Calculated properties

AgInS2 (P-4m2) by HSE06 hybrid DFT => theoretical minimum vertical band gap 1.373 eV [experiment: AgInS2 (chalcopyrite, I-42d): band gap 1.9 eV]
monoclinic CuAgGa2Br8 (No. 5) by B3PW91 => theoretical minimum vertical band gap 3.729 eV